At the DFT (r2SCAN) level, Ca2HfIr4Ge3 [P-4m2] shows an unscreened plasma frequency of 3.07 eV, a √⟨v_F²⟩ of 4.00 ×10⁵ m/s, a resistivity–mean free path product (ρλ) of 21.8 ×10⁻¹⁶ Ω m², a ħω_p,min of 2.06 eV, a maximum plasma energy ħω_p of 3.46 eV and a ρλ product along the best axis of 16.8 ×10⁻¹⁶ Ω m².

At the DFT (r2SCAN) level, ordered Zr0.5Ti0.5Cr2 [F-43m] shows an unscreened plasma frequency of 1.90 eV, a √⟨v_F²⟩ of 2.23 ×10⁵ m/s and a resistivity–mean free path product (ρλ) of 31.7 ×10⁻¹⁶ Ω m².

According to r2SCAN+rVV10, BaPdAl [P4/nmm] has an unscreened plasma frequency of 4.23 eV, a √⟨v_F²⟩ of 5.54 ×10⁵ m/s, a resistivity–mean free path product (ρλ) of 15.8 ×10⁻¹⁶ Ω m², a ħω_p,min of 1.75 eV, a maximum plasma energy ħω_p of 5.04 eV and a ρλ product along the best axis of 11.3 ×10⁻¹⁶ Ω m².

According to DFT (r2SCAN), Ti4CrBi2 [I4/mcm] has an unscreened plasma frequency of 1.64 eV, a √⟨v_F²⟩ of 2.92 ×10⁵ m/s, a resistivity–mean free path product (ρλ) of 57.2 ×10⁻¹⁶ Ω m², a ħω_p,min of 1.17 eV, a maximum plasma energy ħω_p of 2.32 eV and a ρλ product along the best axis of 28.5 ×10⁻¹⁶ Ω m².

At the DFT (r2SCAN) level, BaAg3Cd2 [P6/mmm] shows an unscreened plasma frequency of 5.25 eV, a √⟨v_F²⟩ of 8.17 ×10⁵ m/s, a resistivity–mean free path product (ρλ) of 15.5 ×10⁻¹⁶ Ω m², a ħω_p,min of 4.23 eV, a maximum plasma energy ħω_p of 6.84 eV and a ρλ product along the best axis of 9.86 ×10⁻¹⁶ Ω m².

According to DFT (r2SCAN), CaLa2Pt9 [R-3m] has an unscreened plasma frequency of 3.18 eV, a √⟨v_F²⟩ of 3.31 ×10⁵ m/s, a resistivity–mean free path product (ρλ) of 18.2 ×10⁻¹⁶ Ω m², a ħω_p,min of 2.26 eV, a maximum plasma energy ħω_p of 3.55 eV and a ρλ product along the best axis of 14.9 ×10⁻¹⁶ Ω m².

At the DFT (r2SCAN) level, TaW3Mo4 [Immm] shows an unscreened plasma frequency of 6.82 eV, a √⟨v_F²⟩ of 8.14 ×10⁵ m/s, a resistivity–mean free path product (ρλ) of 9.16 ×10⁻¹⁶ Ω m², a ħω_p,min of 6.40 eV, a maximum plasma energy ħω_p of 7.20 eV and a ρλ product along the best axis of 8.30 ×10⁻¹⁶ Ω m².

According to DFT (r2SCAN), FeNiIr2 [I4/mmm] has an unscreened plasma frequency of 4.21 eV, a √⟨v_F²⟩ of 4.04 ×10⁵ m/s, a resistivity–mean free path product (ρλ) of 12.5 ×10⁻¹⁶ Ω m², a ħω_p,min of 3.50 eV, a maximum plasma energy ħω_p of 4.52 eV and a ρλ product along the best axis of 11.2 ×10⁻¹⁶ Ω m².

At the DFT (r2SCAN) level, Ba2Ir3ZnSn4 [P-4m2] shows an unscreened plasma frequency of 3.84 eV, a √⟨v_F²⟩ of 4.39 ×10⁵ m/s, a resistivity–mean free path product (ρλ) of 15.9 ×10⁻¹⁶ Ω m², a ħω_p,min of 2.39 eV, a maximum plasma energy ħω_p of 4.39 eV and a ρλ product along the best axis of 12.4 ×10⁻¹⁶ Ω m².

According to DFT (r2SCAN), BaIrAuGa2 [P4/mmm] has an unscreened plasma frequency of 2.83 eV, a √⟨v_F²⟩ of 4.84 ×10⁵ m/s, a resistivity–mean free path product (ρλ) of 36.9 ×10⁻¹⁶ Ω m², a ħω_p,min of 2.12 eV, a maximum plasma energy ħω_p of 3.13 eV and a ρλ product along the best axis of 32.1 ×10⁻¹⁶ Ω m².

According to DFT (r2SCAN), HoCu4Al8 [I4/mmm] has an unscreened plasma frequency of 4.43 eV, a √⟨v_F²⟩ of 6.73 ×10⁵ m/s, a resistivity–mean free path product (ρλ) of 17.6 ×10⁻¹⁶ Ω m², a ħω_p,min of 4.37 eV, a maximum plasma energy ħω_p of 4.54 eV and a ρλ product along the best axis of 16.5 ×10⁻¹⁶ Ω m².

At the DFT (r2SCAN) level, Sr2TiPd4Sb3 [P-4m2] shows an unscreened plasma frequency of 2.67 eV, a √⟨v_F²⟩ of 3.54 ×10⁵ m/s, a resistivity–mean free path product (ρλ) of 26.4 ×10⁻¹⁶ Ω m², a ħω_p,min of 1.84 eV, a maximum plasma energy ħω_p of 3.00 eV and a ρλ product along the best axis of 21.6 ×10⁻¹⁶ Ω m².

According to DFT (r2SCAN), La3Ru2Pd2Ge4 [Immm] has an unscreened plasma frequency of 2.61 eV, a √⟨v_F²⟩ of 3.11 ×10⁵ m/s, a resistivity–mean free path product (ρλ) of 24.4 ×10⁻¹⁶ Ω m², a ħω_p,min of 2.42 eV, a maximum plasma energy ħω_p of 2.86 eV and a ρλ product along the best axis of 20.4 ×10⁻¹⁶ Ω m².

At the DFT (r2SCAN) level, Sc5Si2Te2 [Cmce] shows an unscreened plasma frequency of 1.96 eV, a √⟨v_F²⟩ of 2.31 ×10⁵ m/s, a resistivity–mean free path product (ρλ) of 31.8 ×10⁻¹⁶ Ω m², a ħω_p,min of 1.69 eV, a maximum plasma energy ħω_p of 2.17 eV and a ρλ product along the best axis of 27.0 ×10⁻¹⁶ Ω m².

At the DFT (r2SCAN) level, Ti5MnFe6 [Immm] shows an unscreened plasma frequency of 3.63 eV, a √⟨v_F²⟩ of 2.77 ×10⁵ m/s, a resistivity–mean free path product (ρλ) of 12.1 ×10⁻¹⁶ Ω m², a ħω_p,min of 3.36 eV, a maximum plasma energy ħω_p of 3.98 eV and a ρλ product along the best axis of 10.5 ×10⁻¹⁶ Ω m².

According to DFT (r2SCAN), Ti6AuAs2 [P-62m] has an unscreened plasma frequency of 2.89 eV, a √⟨v_F²⟩ of 2.88 ×10⁵ m/s, a resistivity–mean free path product (ρλ) of 17.4 ×10⁻¹⁶ Ω m², a ħω_p,min of 1.82 eV, a maximum plasma energy ħω_p of 4.29 eV and a ρλ product along the best axis of 7.65 ×10⁻¹⁶ Ω m².

According to DFT (r2SCAN), Ba2Ir3Al9 [Cmcm] has an unscreened plasma frequency of 3.00 eV, a √⟨v_F²⟩ of 4.96 ×10⁵ m/s, a resistivity–mean free path product (ρλ) of 28.4 ×10⁻¹⁶ Ω m², a ħω_p,min of 1.18 eV, a maximum plasma energy ħω_p of 3.61 eV and a ρλ product along the best axis of 19.5 ×10⁻¹⁶ Ω m².

According to DFT (r2SCAN), Ba5Ga5As [P-6m2] has an unscreened plasma frequency of 1.25 eV, a √⟨v_F²⟩ of 2.83 ×10⁵ m/s, a resistivity–mean free path product (ρλ) of 94.2 ×10⁻¹⁶ Ω m², a ħω_p,min of 1.11 eV, a maximum plasma energy ħω_p of 1.31 eV and a ρλ product along the best axis of 88.1 ×10⁻¹⁶ Ω m².

At the DFT (r2SCAN) level, ZrTiGe2Sb2 [P4mm] shows an unscreened plasma frequency of 4.07 eV, a √⟨v_F²⟩ of 5.91 ×10⁵ m/s, a resistivity–mean free path product (ρλ) of 18.6 ×10⁻¹⁶ Ω m², a ħω_p,min of 2.28 eV, a maximum plasma energy ħω_p of 4.72 eV and a ρλ product along the best axis of 14.0 ×10⁻¹⁶ Ω m².

According to DFT (r2SCAN), Sc4MgRu5 [P4/mmm] has an unscreened plasma frequency of 6.21 eV, a √⟨v_F²⟩ of 5.18 ×10⁵ m/s, a resistivity–mean free path product (ρλ) of 7.73 ×10⁻¹⁶ Ω m², a ħω_p,min of 4.33 eV, a maximum plasma energy ħω_p of 6.96 eV and a ρλ product along the best axis of 6.21 ×10⁻¹⁶ Ω m².

According to DFT (r2SCAN), LuNiAl4 [Cmcm] has an unscreened plasma frequency of 4.50 eV, a √⟨v_F²⟩ of 6.27 ×10⁵ m/s, a resistivity–mean free path product (ρλ) of 16.5 ×10⁻¹⁶ Ω m², a ħω_p,min of 2.81 eV, a maximum plasma energy ħω_p of 5.39 eV and a ρλ product along the best axis of 11.9 ×10⁻¹⁶ Ω m².

According to DFT (r2SCAN), Ni2RhAu [P4/mmm] has an unscreened plasma frequency of 5.96 eV, a √⟨v_F²⟩ of 4.83 ×10⁵ m/s, a resistivity–mean free path product (ρλ) of 7.88 ×10⁻¹⁶ Ω m², a ħω_p,min of 5.59 eV, a maximum plasma energy ħω_p of 6.14 eV and a ρλ product along the best axis of 6.98 ×10⁻¹⁶ Ω m².

At the DFT (r2SCAN) level, Yb3Pd4Ge4 [Immm] shows an unscreened plasma frequency of 2.67 eV, a √⟨v_F²⟩ of 2.12 ×10⁵ m/s, a resistivity–mean free path product (ρλ) of 18.9 ×10⁻¹⁶ Ω m², a ħω_p,min of 2.10 eV, a maximum plasma energy ħω_p of 3.29 eV and a ρλ product along the best axis of 12.2 ×10⁻¹⁶ Ω m².

At the DFT (r2SCAN) level, Sc2Mg3Zr3 [Amm2] shows an unscreened plasma frequency of 1.34 eV, a √⟨v_F²⟩ of 1.53 ×10⁵ m/s, a resistivity–mean free path product (ρλ) of 45.7 ×10⁻¹⁶ Ω m², a ħω_p,min of 1.12 eV, a maximum plasma energy ħω_p of 1.58 eV and a ρλ product along the best axis of 35.4 ×10⁻¹⁶ Ω m².

According to DFT (r2SCAN), BaGaSn2 [P2_1/m] has an unscreened plasma frequency of 3.87 eV, a √⟨v_F²⟩ of 8.30 ×10⁵ m/s, a resistivity–mean free path product (ρλ) of 32.2 ×10⁻¹⁶ Ω m², a ħω_p,min of 1.11 eV, a maximum plasma energy ħω_p of 5.46 eV and a ρλ product along the best axis of 17.8 ×10⁻¹⁶ Ω m².

At the r2SCAN+rVV10 level, Ca2SnBi [P4/mmm] shows an unscreened plasma frequency of 6.41 eV, a √⟨v_F²⟩ of 11.1 ×10⁵ m/s, a resistivity–mean free path product (ρλ) of 13.9 ×10⁻¹⁶ Ω m², a ħω_p,min of 3.01 eV, a maximum plasma energy ħω_p of 7.56 eV and a ρλ product along the best axis of 10.2 ×10⁻¹⁶ Ω m².

At the DFT (r2SCAN) level, Ba2Ca4Rh [I4/mmm] shows an unscreened plasma frequency of 1.86 eV, a √⟨v_F²⟩ of 3.61 ×10⁵ m/s, a resistivity–mean free path product (ρλ) of 55.6 ×10⁻¹⁶ Ω m², a ħω_p,min of 1.68 eV, a maximum plasma energy ħω_p of 1.94 eV and a ρλ product along the best axis of 52.0 ×10⁻¹⁶ Ω m².

According to DFT (r2SCAN), NiIn3Sn [C2/m] has an unscreened plasma frequency of 5.68 eV, a √⟨v_F²⟩ of 7.96 ×10⁵ m/s, a resistivity–mean free path product (ρλ) of 12.8 ×10⁻¹⁶ Ω m², a ħω_p,min of 5.48 eV, a maximum plasma energy ħω_p of 5.89 eV and a ρλ product along the best axis of 12.1 ×10⁻¹⁶ Ω m².

According to DFT (r2SCAN), Sr3ZnAl3Ge2 [P-62m] has an unscreened plasma frequency of 2.94 eV, a √⟨v_F²⟩ of 4.63 ×10⁵ m/s, a resistivity–mean free path product (ρλ) of 28.9 ×10⁻¹⁶ Ω m², a ħω_p,min of 2.82 eV, a maximum plasma energy ħω_p of 3.16 eV and a ρλ product along the best axis of 24.8 ×10⁻¹⁶ Ω m².

At the DFT (r2SCAN) level, SrMg2Ag4Zn [R-3m] shows an unscreened plasma frequency of 5.90 eV, a √⟨v_F²⟩ of 8.87 ×10⁵ m/s, a resistivity–mean free path product (ρλ) of 13.2 ×10⁻¹⁶ Ω m², a ħω_p,min of 4.74 eV, a maximum plasma energy ħω_p of 6.40 eV and a ρλ product along the best axis of 11.5 ×10⁻¹⁶ Ω m².

At the r2SCAN+rVV10 level, Ba5O4 [I4/m] shows an unscreened plasma frequency of 2.90 eV, a √⟨v_F²⟩ of 4.92 ×10⁵ m/s, a resistivity–mean free path product (ρλ) of 29.6 ×10⁻¹⁶ Ω m², a ħω_p,min of 2.10 eV, a maximum plasma energy ħω_p of 4.04 eV and a ρλ product along the best axis of 16.1 ×10⁻¹⁶ Ω m².

According to DFT (r2SCAN), YMgPdZn [F-43m] has an unscreened plasma frequency of 5.87 eV, a √⟨v_F²⟩ of 6.78 ×10⁵ m/s and a resistivity–mean free path product (ρλ) of 10.1 ×10⁻¹⁶ Ω m².